Calculated properties

crystal, space group, theory, result
Pd5CuAu2, I4/mmm, r2SCAN, modulus of rigidity 52.0 GPa; Young's modulus 142 GPa; Poisson ratio (ν) 0.37; mass per unit volume 13.5 g/cm³; bulk modulus 176 GPa; A^U 1.1
SrBiMn2O6, I4mm, r2SCAN+U, ΔEf -2.11 eV atom⁻¹